DFT results

* freestanding Hf$_{0.5}$Zr$_{0.5}$O$_{2}$ membrane with (100) faces and 6 cation layers, derived from the polar oIII polymorph (Pca2_1), 1:1 replacement of O with NH on both faces, 2 per face per 26 Å² cell, Hf and Zr occupying alternate planes, polar along c: r2SCAN+rVV10 (remark: not checked against measurements) diagonal component of the surface stress tensor along the 5.04 Å cell edge (tension positive) -2.23 N/m, surface stress τ transverse to the 5.04 Å unit-cell edge (τ > 0 tensile) -2.31 N/m, absolute in-plane shear surface stress parallel to the 5.04 Å cell edge 3.70 N/m
* MgO (Fm-3m), Nb on Mg's site, charge +3, no free-carrier scattering: PBEsol (partly with r2SCAN force constants) + T-matrix and Boltzmann transport (remark: the same calculation in r2SCAN missed its lab check on dopants that give free carriers; the defect's scattering is probably a little low) number density of defects degrading the 300 K lattice thermal conductivity by 10% 1.8e+19 cm⁻³, number density of defects degrading the 300 K lattice thermal conductivity by 50% 2.6e+20 cm⁻³
* monoclinic HfO2 (P21/c), N on O's site next to interstitial H, on the O site with 3 Hf neighbours at a mean 2.08 Å, net spin 0 μB at charge +2 and 1 μB at charge +1: DD-r2SCAN (remark: one charge is never the lowest (negative U)) offset ΔQ of the potential energy curve minima for charge states +2 and +1 4.68 amu^½ Å, largest shift in atomic position between the relaxed +2 and +1 charge states 0.60 Å
* CH$_{3}$CHCH$_{2}$(a) → CH$_{3}$CHCH(a) + H(a) on the Mo(321) facet: RPBE//rev-vdW-DF2 activation energy from the adsorbed reactant 0.76 eV, transition-state level on the energy profile, with the gas-phase reactant as zero -0.09 eV
* second intermediate in the aqueous cleavage of the Al-O bond of Al(OH)2(H2O)-OSi(OH)3 (a cluster model of a silicate of Al) by HCl, 3 further explicit waters, etchant at 1 mol/L, its parts already together, a path on which the metal first binds the new group; at this point: with the bond whole and a new group other than water on the metal: B3LYP-D4/C-PCM Al–O_LG distance (LG: leaving group) 2.016 Å, internuclear separation R(Al–Cl) of the new bond 2.324 Å, angle of the new bond relative to the bond to the leaving group 174 degrees
* chlorine-modified amorphous InGaZnO$_{4}$ (bare starting surface, 3.4 substitutions/nm², each replacing one O with 2 Cl), reaction O(surface) + Cl2(g) → 2 Cl(surface) + 1/2 O2(g), 1.16 nm² surface cell: HSE06//r2SCAN+rVV10 (remark: not checked against measurements; a rebuilt layer, which a real surface needn't reach; one patch of a glass that a learned potential made) average ΔE of reaction over the coverage range from zero to the present coverage -1.53 eV
* Rh(PF$_{3}$)$_{2}$* fragmentation step giving Rh(PF$_{3}$)* + PF$_{3}$* on an Rh(211) slab: harmonic transition-state theory on rev-vdW-DF2 (remark: this method missed its lab check on barriers; the saddle is mainly another motion than the bond's breaking) log10 of the rate constant of the forward reaction in s⁻¹ at 200 °C 11.5, log10 of the rate constant of the forward reaction in s⁻¹ at 300 °C 11.6, log10 of the rate constant of the forward reaction in s⁻¹ at 400 °C 11.7, log10 of the reverse reaction rate per site in s⁻¹ at unit coverages and 300 °C 10.3
* uptake of one C$_{3}$H$_{7}$NO$_{2}$ molecule by [Hf(OH)$_{4}$(H$_{2}$O)$_{2}$](aq) to produce [Hf(C$_{3}$H$_{6}$NO$_{2}$)(OH)$_{3}$(H$_{2}$O)](aq) with loss of 2 H$_{2}$O, ligand, in any protonation state: L-alaninate: LC-ωPBE-D3(BJ)/SMD//B3LYP-D4 with no outer waters (remark: not checked against measurements, and ωB97M-V/SMD's mean absolute error on binding constants is 8.1 log units) log_10 K (25 °C) 7.8
* c-CH$_{2}$CH$_{2}$CH$_{2}$CH$_{2}$CH$_{2}$CH$_{2}$CH$_{2}$CH$_{2}$/Ir(211): rev-vdW-DF2 vibrational zero-point energy change accompanying adsorption -0.08 eV, Bader charge on the adsorbate (net) 0.11 e, work function change upon adsorption at one adsorbate per 1.09 nm² -0.91 eV, wavenumber of the stiffest harmonic adsorbate mode 2977 cm^-1
* a-SiO$_{2}$ with CH$_{3}$ bonded to surface Si at 4.1 groups/nm², O atom (in O4Ru; bonded to Ru; one of 2 alike) of reacted RuO4 (turned into CH3O4Ru (with CH3 from the slab, on Si)), 0.69 nm⁻² coverage: HSE06 ΔSCF on r2SCAN+rVV10 geometries (remark: its lab check passed, but had no case like this; one small patch, and a learned potential made the glass; other products may be lower; less sure, as electrons probably drifted into a level that the hole pulls down) O 1s core ionization energy (relative to the vacuum level of the surface with no adsorbate, calibrated using one experimental peak) 537.13 eV, E$_{B}$(O 1s) − E$_{B}$(substrate O 1s) -0.14 eV
* α-Al2O3 (R-3c), interstitial Ru, net spin 2 μB at charge +4 and 1 μB at charge +3: DFT (r2SCAN) (remark: the same atoms are lower as another defect; it has rearranged away from the named sites; an unsure charge correction; such energies were too low in their lab check) vertical emission energy for radiative capture of an electron by the defect in charge state +4 5.68 eV, vertical valence-band-to-defect transition energy, initial charge +4 1.47 eV
* the aqueous cleavage of the Si-O bond of SiF-O at a corner of the cage Si4O6, whose other corners bear H (a cluster model of SiO2) by HF with H3O⁺, 3 further explicit waters, etchant at 1 mol/L, its parts already together, associative path: B3LYP-D4/C-PCM (remark: this method missed its lab check) Gibbs free energy increase at 25 °C between the two points that define the ωB97M-V barrier 38.1 kJ/mol